Simulation summary

Compound; Space group; System; Functional; E_vac − E_CBM [eV]
trigonal Br6 Ir1 Na1 Rb2; #164; (10-10) slab, thickness t = 6.4 Å; DFT-r2SCAN; 2.96
FrLiHgSe2; I-4m2; (100) surface, 4.4 Å film; TASK; 2.32